With DFT (PBEsol), we obtain for MgZnLa2Sn2 in Immm, No. 71 an average volume per atom of 26.5 Å³ per atom.